Calculated properties

According to DFT-PBEsol, the [1$\bar{1}$0] step on the (110) surface of Mo (Im$\bar{3}$m, #229) (unreconstructed, one layer high, from the vicinal (5 5 -2) surface with terraces 7.8 Å wide) (remark: the same calculation in r2SCAN+rVV10 missed its lab check) has a step energy per repeat unit along the edge of 790 meV and a step line energy of 178.5 meV/Å.